[transition-state theory on rev-vdW-DF2//r2SCAN+rVV10 (no better than guessing on published processes)] bare Mo(110) versus hydroxylated monoclinic HfO2(-111), with 2.3 terminal OH and 2.3 bridging OH per nm², initial uptake of Mo(CO)6 with no inhibitor, precursor at 10 Pa (remark: this method missed its lab check on sticking probabilities; first steps on ideal surfaces, not a film's selectivity; the limits are for a further step that takes 1 s or no time; this approach missed its lab check on selectivity; uptake on Mo(110) may be too high): lower limit of log10 of the uptake rate on Mo(110) over that on crystalline HfO2 (150 °C) = 6.2, lower limit of log10 of the uptake rate on Mo(110) over that on crystalline HfO2 (250 °C) = 6.2, lower limit of log10 of the uptake rate on Mo(110) over that on crystalline HfO2 (350 °C) = 6.1, upper limit of log10 of the uptake rate on Mo(110) over that on crystalline HfO2 (150 °C) = 11.7, upper limit of log10 of the uptake rate on Mo(110) over that on crystalline HfO2 (250 °C) = 11.5, upper limit of log10 of the uptake rate on Mo(110) over that on crystalline HfO2 (350 °C) = 10.3